[r2SCAN+rVV10] BiRuSe (P21/c): net spin moment = 0.00 μB/atom
[r²SCAN] Ag16Cd7FeO32Si8 (C2, monoclinic) (remark: the magnetic order is undecided): net spin moment = 0.06 μB/atom